With GGA-PBEsol, we obtain for Nb6AlBi (Pm-3) a lowest optical phonon frequency at Γ (imaginary shown as negative) of 95.91 cm-1.